formula & symmetry & functional & formation energy from the elements [eV/atom] \\
\hline
TaZrCo4Mo2 & P-4m2 & r2SCAN & 0.3 \\